DFT results

Ruddlesden-Popper barium orthoplumbate (001) surface, 6.6 Å film
functional: DFT (PBEsol)
IP: 3.80 eV